Formula; Symmetry; Theory; Remark; Result
Li3Cr2(CO3)2(PO4)2; P1, no. 1; r²SCAN+U shifted to the HSE06 gap; -; "refractive index at long wavelengths 2.39; electronic permittivity 5.72; refractive index at 589 nm 1.66; birefringence at long wavelengths 0.929; birefringence at 589 nm 0.315; onset of direct absorption at 1 per μm 0.95 eV"
Rb3Nd2AcS6; C2/m, no. 12; r²SCAN+rVV10 shifted to the HSE06 gap; 4f levels left out; "onset of direct absorption at 1 per μm 3.62 eV; calculated onset above band gap 0.28 eV; onset of direct absorption at 10 per μm 3.78 eV; direct absorption at 589 nm 0.00 per μm; efficiency of an ideal solar cell 0.5 μm thick by direct absorption 0.8 %"
HgIn4I2Br2; C2/m; r²SCAN+rVV10; -; distance to the next valence band 1.12 eV
Ca2YSbO6; R3, no. 146; r2SCAN; -; "elastic constant (C11) 265 GPa; elastic constant (C12) 116 GPa; elastic constant (C13) 96.0 GPa; elastic constant (C33) 174 GPa; elastic constant (C44) 81.4 GPa; elastic constant (C14) -5.7 GPa"
Sr2YGaS5; Cmc21; r²SCAN shifted to the HSE06 gap; -; "onset of direct absorption at 1 per μm 2.99 eV; calculated onset above band gap 0.14 eV; onset of direct absorption at 10 per μm 4.28 eV; direct absorption at 589 nm 0.00 per μm; efficiency of an ideal solar cell 0.5 μm thick by direct absorption 4.6 %"
ZnGa5; P4/mmm; r2SCAN; -; "reflectance (450 nm) 93 %; reflectance (550 nm) 93 %; reflectance (633 nm) 93 %; reflectance (650 nm) 93 %"
VW2Se2S4; P3m1, no. 156; r²SCAN+rVV10; -; net moment 0.1 μB/atom
Fe2Ni3; Fdd2; r2SCAN; -; "field gradient Vzz (Fe) -1.71 ×10²¹ V/m²; field gradient's asymmetry (Fe) 0.39"
CuSb3(PO4)6; R3; r2SCAN; -; elastic constant (C15) 4.0 GPa
Y2ScInS6; R3, no. 146; r2SCAN; -; "quadrupole coupling size (In) 34.7 MHz; highest NQR line (In) 5.78 MHz"
Ga2SnSb; I-42d, no. 122; r²SCAN+rVV10; -; "states at the Fermi level per eV per atom of its element (Ga 4s) 0.022; states at the Fermi level per eV per atom of its element (Ga 4p) 0.40; states at the Fermi level per eV per atom of its element (Sn 5s) 0.011; states at the Fermi level per eV per atom of its element (Sn 5p) 0.81; states at the Fermi level per eV per atom of its element (Sb 5s) 0.013; states at the Fermi level per eV per atom of its element (Sb 5p) 0.38"
Rb2KNaI4; P2/m, no. 10; r²SCAN+rVV10; -; volume 43 Å³/atom
P2N6H10S; P21/c, no. 14; r²SCAN+rVV10; -; energy of formation -0.4 eV/atom
SrIn2Se2S2; Cccm; r²SCAN+rVV10; -; "bulk over shear modulus 1.72; longitudinal sound speed 3.73 km/s; transverse sound speed 2.13 km/s; mean sound speed 2.37 km/s; Debye temperature 234 K; minimum lattice thermal conductivity 0.49 W/(m K)"
NaLiY2F8; Cmcm, no. 63; HSE06; -; calculated band gap 9.6 eV
Ba3YbNb2O9; P-3m1; r2SCAN; -; "resistivity times mean free path along worst axis 65.3 ×10⁻¹⁶ Ω m²; spin polarisation of current -52 %"